{"formula": "rhombohedral CaLa2VO6", "sg": "R-3, rhombohedral", "xc": "hybrid DFT (HSE06)", "lowest ω_opt(Γ) (< 0 if imaginary) [cm^-1]": -91.64}
{"formula": "In2TeS", "sg": "Pmn21", "xc": "DFT (LDA)", "ΔE_f [eV/atom]": -0.43}